- ZrO2 (P2_1/c), tensile loading ∥ [100], lateral and shear stresses relaxed, baddeleyite structure, a < b < c, monoclinic angle β = 99°: DFT (r2SCAN) interatomic distance of the most elongated Zr-O neighbor pair at 10% strain in tension 2.173 Å, interatomic distance of the most elongated Zr-O neighbor pair at 11.2% strain in tension 2.189 Å, interatomic distance of the most elongated Zr-O neighbor pair at 11.9% strain in tension 2.198 Å, interatomic distance of the most elongated Zr-O neighbor pair at 12.2% strain in tension 2.205 Å